First-principles data

compound & space group & case & theory & electron work function [eV] \\
\hline
YbGa(110) & Pm-3m & t_film = 5.0 Å & DFT-PBEsol & 3.0 \\
HfFe₄Ge₆(001) & I-42m & t_film = 13.0 Å & DFT-PBEsol & 5.0 \\
SrZnGa₂Sn(100) & Imm2 & t_film = 4.5 Å & HISS & 3.9 \\
LaRuFeSi₂(100) & I-4m2 & t_film = 4.1 Å & vdW-DF-cx & 4.1 \\